DFT results

We ran B2GP-PLYP-D3(BJ)//ωB97X-D3(BJ) on the gas-phase dissociative ionization e⁻ + MoCl4(NEt2) → MoCl3(NEt2)⁺ + Cl + 2 e⁻ (remark: not checked against measurements; spin-contaminated) and found that its thermochemical threshold at 0 K is 9.89 eV.

We ran B2GP-PLYP-D3(BJ)//ωB97X-D3(BJ) on the gas-phase ion-pair formation e⁻ + BiPh3 → BiPh2⁺ + Ph⁻ + e⁻ (remark: not checked against measurements) and found that its thermochemical threshold at 0 K is 8.33 eV.